Simulation summary

With DFT-r2SCAN, we obtain for orthorhombic ordered Mg₀.₈Zn₀.₂O (Immm, #71) a lattice parameter a of 2.980 Å, a length of lattice vector b of 4.210 Å, a c of 14.89 Å, a density ρ of 4.311 g/cc, a mean NN distance of 2.096 Å and a smallest first-neighbour distance of oxygen of 2.085 Å.

Calculations on rhombohedral K₃RbCdAs₂ (R3m, #160) with WC (remark: doubtful: it includes the strain energy of another functional's geometry) yield a ΔHf of -0.39 eV atom⁻¹.

Calculations on hexagonal Sc₃CoAl₃Ga₂ (P6̄2m, #189) with DFT-PBEsol yield an intrinsic resistivity at 300 K of 31.1 micro-ohm cm.

Calculations on cubic ordered RbCl₀.₂₅Br₀.₇₅ (Pm3̄m, #221) (+1.2% uniaxial strain along [110]) with BEEF-vdW yield a V/N of 43.3 Å³/atom.